Formula & Symmetry & System & Theory & Calculated smallest valence-to-conduction band gap at the same k-point [eV] \\
\hline
ordered Ge$_{1.5}$Si$_{1.5}$N$_4$ & Pm & (001)-plane biaxial strain: +1.6% & LDA & 3.228 \\
InAlO$_3$ & R32 & - & LDA & 2.781 \\